Computed values

Within HSE06 with spin-orbit coupling where it matters, averaged at 300 K, over all directions, LiGa3Sb2S2 (P-4m2) (carriers: holes) is found to have a direction-averaged hole mass from HSE06 of 0.28 m₀.
Within r²SCAN+rVV10, 1T-HfSe2 (P-3m1) is found to have a compression modulus of 35 GPa.
Within r²SCAN+rVV10, Cu₂Tl₂SiTe₄ (Ibam, orthorhombic) is found to have a shear modulus of 10 GPa and a Young's modulus of 28 GPa.
GaSe (I4/mcm, tetragonal) was studied in r²SCAN with independent particles and HSE06's gap, where absorption reaches 1 per μm (remark: 1.45 eV above the gap), where its threshold energy hν for an absorption coefficient of 1 per micron equals 1.95 eV.
IrSiTe (P2₁/c, monoclinic) was studied in HSEsol, where its εs equals 20.2.
K₂Se₂ (P6̄2m, hexagonal) was studied in r²SCAN+rVV10, where its ρ_calc equals 2.90 g/cm3, its energy above the convex hull of competing phases equals -19 meV/atom and its cohesive energy (E_coh) equals 2.92 eV/atom.
Measurements on CdSe (hexagonal, P63mc) find a thermal conductivity of 0.09 W/(cm K). Within Boltzmann equation in r²SCAN+rVV10, cubic CdSe (F4̄3m, cubic) (temperature: 300) is found to have a mean κ_lat at T = 300 K obtained by solving the phonon Boltzmann equation with r2SCAN force constants of 7.07 W/mK, a lattice thermal conductivity along the least conductive direction at 300 K (BTE, r2SCAN) of 7.07 W/mK, an anisotropy factor κ_lat(max)/κ_lat(min) at T = 300 K from the BTE with the r2SCAN meta-GGA of 1.00, a r2SCAN+vdW average phonon linewidth-to-frequency ratio at 300 K of 2.6 % and an off-diagonal share of the lattice thermal conductivity at 300 K from r2SCAN Boltzmann transport of 2.09 %.
BiAuTe (C2/c) was studied in r²SCAN+rVV10, where its formation energy from the elements equals -0.12 eV/atom.
Within r²SCAN+rVV10, from the optical spectrum, Si₃C₁₃ (P2, monoclinic) is found to have a plasma frequency ωp of the free electrons of 2.20 eV.
CdTi₂C MAX phase was studied in PBEsol, where its net magnetic moment μ equals 0.00 μB per atom.
HgBeSe2 (I-42d) was studied in r2SCAN, where its formation energy from the elements equals -0.57 eV/atom.
The (101) surface of NbRuB (Pmma) was studied in r2SCAN, where its work function Φ equals 3.94 eV.
BeTi₂B₃ (Imma, orthorhombic) was studied in r2SCAN, where its net magnetic moment μ equals 0.00 μB per atom.
Within r2SCAN, Mo₂N (P6₃/mmc, hexagonal) is found to have a net magnetic moment μ of 0.00 μB per atom.
Within HSE06 with spin-orbit coupling, SnS (P4/nmm, tetragonal) is found to have an Eg,dir − Eg (HSE06+SOC) of 0.15 eV and a SOC-induced band gap narrowing (HSE06) of 0.03 eV.
Within HSE06, InSc₃O₆ (Pcca, orthorhombic) is found to have a calculated smallest direct band-gap energy Eg,dir of 5.06 eV.
ZrHfB₄ (P6/mmm, hexagonal) (spin-orbit: if heavy) was studied in the Boltzmann equation for a metal (on r²SCAN's electron-phonon coupling, with PBEsol's spin-orbit correction), where its intrinsic (phonon-limited) resistivity ρe-ph at T = 300 K (r²SCAN plus SOC correction, if any) equals 5.47 μΩ·cm, its ρph(300 K) along the best-conducting direction (r2SCAN, SOC-corrected where applicable) equals 5.04 μΩ·cm, its resistivity along the most resistive direction divided by that along the least resistive (r²SCAN, any spin-orbit correction included) equals 1.31, its electron λ_mfp (300 K, r2SCAN, any SOC correction applied) equals 44.8 nm, its Drude scattering time τ at 300 K equals 43.9 fs and its r2SCAN square-wire resistivity ρ (w = 8 nm, T = 300 K, any SOC correction included) equals 27.8 μΩ·cm.
NbAgCs₂Te₄ (Fddd, orthorhombic) was studied in r²SCAN+rVV10, where its average volume per atom equals 40.1 Å^3/atom.
V₄SrO₉ (P4/n, tetragonal) (temperature: 300, mass of: Sr, mass: 24.3) was studied in Boltzmann equation in r²SCAN+U, with Sr's mass set to 24.3 (remark: without scattering by spins), where its directionally averaged κL at 300 K from the r2SCAN+U phonon BTE with one element's mass altered equals 8.53 W/mK, its largest principal value of the r2SCAN+U BTE lattice thermal conductivity tensor at 300 K after mass substitution on one element equals 10.81 W/mK, its smallest principal value of the lattice thermal conductivity tensor at 300 K from the Boltzmann transport equation with r²SCAN+U and a modified mass for one element equals 3.96 W/mK, its ratio of κph in the most conductive direction to that in the least conductive at 300 K with one element assigned a different mass (BTE, r2SCAN with Hubbard U) equals 2.73, its average isotopically pure lattice thermal conductivity at 300 K (BTE, r2SCAN+U, atomic mass of one element modified) equals 8.56 W/mK and its κ_lat(300 K) along the a axis from the BTE with r2SCAN+U force constants and mass substitution on one element equals 10.81 W/mK.
The (100) facet of C15 Pt₂Er was studied in r2SCAN, where its surface energy equals 1.60 J/m².
Within r²SCAN+U, InCrB₂O₆ (R3̄, rhombohedral) is found to have a shear modulus of 96 GPa and a Young's modulus of 248 GPa.
ZnSnB₂O₆ (R3̄, rhombohedral) was studied in HSE06, where its average volume per atom equals 9.7 Å^3/atom.
Within r2SCAN, Ba3SrCa3 (R3) is found to have a formation energy from the elements of 0.02 eV/atom.
LiKO (Cmce, orthorhombic) (temperature: 300) was studied in Boltzmann equation in r²SCAN, where its average relative linewidth ⟨Γ/ω⟩ at 300 K from the r2SCAN phonon Boltzmann equation equals 9.30 %.
Cd2In6Sn2AsP9 (C2) was studied in r²SCAN+rVV10, where its formation energy from the elements equals -0.27 eV/atom.
Nb₄Zr (C2/m, monoclinic) was studied in r2SCAN, where its formation energy from the elements equals 0.07 eV/atom.
Within r2SCAN, Os₃Mn (P6₃/mmc, hexagonal) is found to have a net magnetic moment μ of 0.28 μB per atom.
Ge₃As₄ (Pnma, orthorhombic) was studied in HSE06, where its calculated smallest direct band-gap energy Eg,dir equals 1.30 eV, its ρ_calc equals 4.10 g/cm3 and its energy above the convex hull of competing phases equals 10 meV/atom.
Within r²SCAN+rVV10, MgKSb (P4/nmm, tetragonal) is found to have a lattice contribution to the thermal conductivity along a at 300 K (Boltzmann transport, r2SCAN functional) of 5.35 W/mK, a lattice contribution to the thermal conductivity along b at 300 K (Boltzmann transport, r2SCAN meta-GGA) of 5.35 W/mK, a c-axis lattice thermal conductivity at 300 K from the Boltzmann transport equation with r2SCAN of 1.88 W/mK, a r2SCAN BTE mean free path Λ50 at 50% thermal conductivity accumulation at 300 K of 31.3 nm, an average LTC at 300 K excluding isotope scattering, from r2SCAN Boltzmann transport calculations of 4.27 W/mK and a relative weight of four-phonon processes in the scattering of heat-conducting phonons at 300 K (r2SCAN Boltzmann transport) of 10.0 %.
Within r2SCAN, Pd₂BeS₃ (I4̄m2, tetragonal) is found to have a net magnetic moment μ of 0.00 μB per atom.
InBiS₂ (R3̄m, rhombohedral) was studied in optB86b-vdW, where its average volume per atom equals 26.4 Å^3/atom.
IrRhV₂ (Amm2, orthorhombic) was studied in r2SCAN (remark: the magnetic order is undecided), where its net magnetic moment μ equals 0.00 μB per atom.